DFT results

hydroxylated α-cristobalite SiO2(101) with 4.9 single silanols per nm², reaction Co(CO)3(NO) → Co(CO)2(NO)* + CO (neutral ligand's displacement), 1.63 nm² supercell / ωB97M-V//r2SCAN+rVV10 (remark: not checked against measurements; its electronic state is in doubt) / adsorption energy of the reactant before it reacts (negative values mean binding) -0.51 eV / overall reaction energy, from separated reactants to separated products 0.35 eV / reaction energy ΔE, separated reactants → adsorbed products (before desorption) 0.18 eV / E_des of the gaseous product 0.17 eV